Q: What does AM05 give for a Cu substitutional on Zn (Cu_Zn) in Mg5AgZn2 (#69) (sublattice concentration 1/8)?
A: The DOS within ~0.4 eV of E_F is 0.308 states/eV per atom.

Q: What does PBEsol give for a (11-20) slab of ZrHgS2 (#166) (5.4 Å thick film)?
A: The calculated minimum direct band gap is 0.178 eV.

Q: What does HSE06 give for the (11-20) surface of MgBe2P2 (P-3m1) (9.1 Å film)?
A: The surface energy per unit area is 0.9 J m-2.

Q: What does optPBE-vdW give for a Zn substitutional on Mg (Zn_Mg) in MgLaNi2P2 (#164) (sublattice concentration 1/4) (remark: doubtful: it includes the strain energy of another functional's geometry)?
A: The ΔE_sub is 1.0 eV.

Q: What does MS-PBEl give for a neutral Zr vacancy (V_Zr) in ZrTiPd (#123) (supercell size: 54 atoms, reference: pure elements) (remark: doubtful: it includes the strain energy of another functional's geometry)?
A: The ΔE_f is 3.3 eV.

Q: What does PBEsol give for a neutral Ni vacancy (V_Ni) (next to 2 Mn, 4 Ni and 6 Pt) in MnPt4Ni5 (#83) (calculated in a cell of 30 atoms)?
A: The DOS within ~0.4 eV of E_F is 1.383 states/eV per atom, the spin polarization around the Fermi energy is -13.78 %, the net magnetic moment of the simulation cell (spin only) is 21.22 μ_B and the highest spin moment of any atom is 3.391 μ_B.

Task: estimate the LAK result for Rb5Cl4I (C2/m) (remark: doubtful: it includes the strain energy of another functional's geometry).
Answer: E_f -2.2 eV/atom

Q: What does r2SCAN+SOC give for an Al substitutional on Ga (Al_Ga) in AgZnGa (#156) (sublattice concentration 1/9) (remark: doubtful)?
A: The DOS within ~0.4 eV of E_F is 0.328 states/eV per atom.